Computed values

formula	system	method	remark	result
amorphous oxide with a metal composition of In:Ga:Zn = 2:1:2	O atom (bonded to 3 In and 1 Zn; 3.86 Å from the defect) at interstitial H (charge -1; as H on metal; nearest metals Zn at 1.6 Å, Ga at 2.9 Å, In at 3.0 Å, Zn at 3.0 Å and In at 3.5 Å)	r2SCAN meta-GGA	not checked against measurements; a learned potential made the glass; usually not the lowest form at this charge; without the cell's charged background, about 0.2 eV higher per unit of positive charge; with the core hole its sign may differ	O 1s binding energy shift in the initial-state approximation, relative to the O mean in the pristine film 0.17 eV; initial-state oxygen 1s core-electron binding energy minus that of the same atom without the defect -0.26 eV
amorphous oxide with a metal composition of In:Ga:Zn = 1:1:2	metal with a share of the trapped electrons at an O vacancy (charge 0)	r2SCAN meta-GGA	such values missed their lab check, which had only other elements; a learned potential made the glass; some sites may ionize in a larger cell; some sites aren't minima in HSE06; some sites include a lasting rearrangement of the glass	mean magnitude of the ¹¹⁵In quadrupolar coupling constant C_Q over 17 sites where that atom is In 258 MHz; smallest ¹¹⁵In NMR quadrupolar coupling magnitude C_Q among 17 sites where the atom in question is indium 91 MHz; highest absolute value of C_Q(¹¹⁵In) across 17 sites occupied by indium 429 MHz; 1σ scatter of absolute ¹¹⁵In C_Q values over 17 sites occupied by In 102 MHz; mean magnitude of the ¹¹⁵In quadrupolar coupling constant C_Q over the 12 sites coordinated by 4 O 266 MHz; mean magnitude of the ¹¹⁵In quadrupolar coupling constant C_Q over the 3 sites coordinated by 5 O 173 MHz
substrate-free HfO2 film 10 cation layers thick, cut parallel to the (112) plane of the tetragonal P42/nmc crystal	bare slab, Miller indices for a 3.6 × 3.6 × 5.2 Å cell	LDA on r2SCAN+rVV10 geometries	not checked against measurements; it may have no barrier to the lower form; only metastable	specific surface energy (mean of both faces) 1.90 J/m²; energy with respect to the bulk monoclinic (P21/c) phase 545.4 meV per cation
0.25 ML O(fcc)/Ir(111)-(2×2)	surface Ir atom (bonded to 9 Ir, and to Cl of the adsorbate; 1.2 Å below the adsorbate-free surface's top heavy atom) beside intact adsorbed GaCl3, areal coverage of 0.98 per square nanometer	r2SCAN on r2SCAN+rVV10 geometries	at best metastable, as a reacted form is lower	ground-state partial charge on Ir from Bader analysis 0.07 e; Bader charge of Ir with the core hole (hole charge included) -0.09 e
low quartz (SiO2)	S_{O}–F_{i} complex, charge 0, spin 1/2, about C1 symmetry, nucleus: F with 1 Si at 1.60 Å, part of the defect, 4.23 Å from the atom with the most spin	PBEsol on HSE06 geometries	in a test radical the isotropic part was over 25% off the all-electron value	isotropic ¹⁹F hyperfine coupling constant 2.32 MHz; ¹⁹F dipolar hyperfine coupling T (A∥ = A_iso + 2T) 3.89 MHz
4H-SiC(0001), with one H on each top Si atom	band of the bend of SiH bonded to three C (10 modes per cell) at the reacting site before the step Si-H* + Hf(NMe2)4 → Si-Hf(NMe2)3* + HNMe2, 1.0 nm² cell	DFT (PBEsol)	not checked against measurements	IR band intensity per simulation cell (electric field along the surface normal) 0.0 km/mol
(001)-oriented polar orthorhombic Hf0.5Zr0.5O2 (space group Pca2_1) between short-circuited nitrogen-terminated ZrN(111) electrodes	film thickness 8 cation planes, ordered cation arrangement, misfit strain taken up by rock-salt ZrN, sharp interfaces, no domain walls, P measured from cubic fluorite	r2SCAN+rVV10	not checked against measurements; the electrode is strained by up to 6.7%; an electrode reconstructed	bulk-normalized out-of-plane polarization at the film's midplane 109 %
amorphous Ga-Zn oxide (Ga:Zn = 2:1)	O atom (bonded to 3 Ga at 1.80 to 2.00 Å), defect-free, quenched sample 5	r2SCAN meta-GGA	such values missed their lab check; a learned potential made the glass	nuclear quadrupole coupling constant C_Q of ¹⁷O 5.08 MHz; EFG asymmetry parameter η 0.59
amorphous InGaO_x (In/Ga = 1/2)	O atom (bonded to 4 In at 2.12 to 2.23 Å), pristine structure from quench run 4	HSE06 on r2SCAN geometries	such values missed their lab check; a learned potential made the glass	nuclear quadrupole coupling constant C_Q of ¹⁷O 2.23 MHz
CH3CHI on Ru(0001) + 3.1 Me-amd/nm² precoverage	1.59 nm² cell, Me-amd: N,N'-dimethylacetamidinate	RPBE//rev-vdW-DF2	the same calculation in rev-vdW-DF2 missed its lab check on clean surfaces; the clean surface's cell may differ in width	ΔE_ads relative to the clean surface (positive = weaker adsorption) 1.75 eV
amorphous oxide with a metal composition of In:Ga:Zn = 1:4:1	O atom (bonded to 2 In, 1 Ga and 1 Zn; 3.75 Å from the defect) at interstitial H (charge -1; as H on metal; nearest metals Ga at 1.6 Å, Zn at 1.8 Å, Ga at 2.8 Å, Ga at 2.9 Å and In at 3.1 Å)	r2SCAN meta-GGA	not checked against measurements; a learned potential made the glass; usually not the lowest form at this charge; includes a lasting rearrangement of the glass; without the cell's charged background, about 0.2 eV higher per unit of positive charge; with the core hole its sign may differ	O 1s binding energy shift in the initial-state approximation, relative to the O mean in the pristine film 0.16 eV; initial-state oxygen 1s core-electron binding energy minus that of the same atom without the defect -0.10 eV
isolated Pt adatom at the B-type step (triangular microfacet) on Hf(0001)	-	DFT (PBEsol)	the same calculation in r2SCAN+rVV10 missed its lab check on metal adatoms	ΔE_ads at the bottom of the step, from the free atom (negative for exothermic adsorption) -8.428 eV